At the r²SCAN+rVV10 level, Cu1 Ga5 Te8 (P-42m, #111) (calculated at 600 K) shows a third- to second-order force ratio F3/F2 in percent at classical thermal displacements of 27, a four-phonon share of heat-carrying phonon scattering in per cent of 15 and a percentage contribution of tunneling to thermal conductivity of 6.
At the r²SCAN level, β-ZrSi (Cmcm, #63) (calculated at 300 K) shows a third- to second-order force ratio F3/F2 in percent at classical thermal displacements of 12, a four-phonon share of heat-carrying phonon scattering in per cent of 2 and a percentage contribution of tunneling to thermal conductivity of 0.00.
According to r²SCAN, feldspar-type SrGa₂Si₂O₈ (calculated at 300 K) has a third- to second-order force ratio F3/F2 in percent at classical thermal displacements of 14, a four-phonon share of heat-carrying phonon scattering in per cent of 20 and a percentage contribution of tunneling to thermal conductivity of 49.
According to r²SCAN, Fe1 Mo1 Si1 (F-43m, #216) (calculated at 300 K) has a third- to second-order force ratio F3/F2 in percent at classical thermal displacements of 10, a four-phonon share of heat-carrying phonon scattering in per cent of 2 and a percentage contribution of tunneling to thermal conductivity of 0.00.
According to r²SCAN, tetragonal MoB (calculated at 300 K) has a third- to second-order force ratio F3/F2 in percent at classical thermal displacements of 11, a four-phonon share of heat-carrying phonon scattering in per cent of 2 and a percentage contribution of tunneling to thermal conductivity of 1.
According to r²SCAN+rVV10, gamma-GaSe (R3m, #160) (calculated at 600 K) has a third- to second-order force ratio F3/F2 in percent at classical thermal displacements of 24, a four-phonon share of heat-carrying phonon scattering in per cent of 18 and a percentage contribution of tunneling to thermal conductivity of 1.
At the r²SCAN+rVV10 level, 3R-WSe₂ (calculated at 300 K) shows a third- to second-order force ratio F3/F2 in percent at classical thermal displacements of 12, a four-phonon share of heat-carrying phonon scattering in per cent of 2 and a percentage contribution of tunneling to thermal conductivity of 0.00.
According to r²SCAN+U, Ba1 Li2 Mn1 O8 V2 (P-3, #147) (calculated at 300 K) has a third- to second-order force ratio F3/F2 in percent at classical thermal displacements of 16, a four-phonon share of heat-carrying phonon scattering in per cent of 8 and a percentage contribution of tunneling to thermal conductivity of 11.